monoclinic BiSn4S7 (Cm) by r2SCAN+rVV10 → second-order elastic constant C11 50.1 GPa, second-order elastic constant C12 36.1 GPa, second-order elastic constant C13 25.0 GPa, second-order elastic constant C22 72.0 GPa, second-order elastic constant C23 33.7 GPa, second-order elastic constant C33 46.5 GPa
monoclinic C10H18N2O7 (Pc) by r2SCAN+rVV10 → second-order elastic constant C46 2.7 GPa
Y6SnTe3S2 (C2/m) by r2SCAN+rVV10 → second-order elastic constant C44 59.4 GPa, second-order elastic constant C55 60.4 GPa, second-order elastic constant C66 43.4 GPa, second-order elastic constant C15 -24.9 GPa, second-order elastic constant C25 24.3 GPa, second-order elastic constant C35 -0.1 GPa
cubic Sc2IrAg (Fm-3m) by r²SCAN → second-order elastic constant C11 170 GPa, second-order elastic constant C12 113 GPa, second-order elastic constant C44 50.8 GPa
CuBS2 (P21) by r²SCAN → second-order elastic constant C44 31.9 GPa, second-order elastic constant C55 24.8 GPa, second-order elastic constant C66 41.1 GPa, second-order elastic constant C15 -3.3 GPa, second-order elastic constant C25 8.0 GPa, second-order elastic constant C35 23.2 GPa
triclinic C7H12O10PbS (P-1) by r2SCAN+rVV10 → second-order elastic constant C44 13.5 GPa, second-order elastic constant C55 13.6 GPa, second-order elastic constant C66 8.0 GPa, second-order elastic constant C14 2.4 GPa, second-order elastic constant C15 -1.1 GPa, second-order elastic constant C16 0.5 GPa
Na3B3O4(OH)4 (Cc) by r²SCAN → second-order elastic constant C11 97.7 GPa, second-order elastic constant C12 35.1 GPa, second-order elastic constant C13 30.0 GPa, second-order elastic constant C22 94.1 GPa, second-order elastic constant C23 42.1 GPa, second-order elastic constant C33 51.5 GPa
cubic CaYAgIn (F-43m) by r²SCAN → second-order elastic constant C11 66.4 GPa, second-order elastic constant C12 48.0 GPa, second-order elastic constant C44 40.8 GPa